DFT results

At the r2SCAN meta-GGA level, a (101̄1) slab of trigonal Ba₆NiPd [P3̄1c] (Ba-terminated, with Ba and Pd beneath and, on the other side, Ba-terminated, with Ba and Ba beneath) shows an average surface energy of 0.43 J m-2 and an average isotropic surface stress (positive = tensile) of 0.1 N/m.
According to r2SCAN with HSE06 band edges, a sulfur-site vacancy in orthorhombic Ga₃Al₂P₃S₃ [Pmm2] (site 1b at 0 0.5 0.22) (remark: further charges may be stable) has a zero-phonon line for electron capture in charge state +2 of 2.02 eV, a relaxation energy for electron capture in charge state +2 of 0.92 eV, an avg. phonon energy (e⁻ capture at q = +2) of 20 meV, a lower bound on the Huang–Rhys factor S for electron capture in charge state +2 of 46.0, a classical ΔE_b for nonradiative electron capture at charge +2 of 0.33 eV and an emission peak energy for radiative electron capture in charge state +2 of 1.10 eV.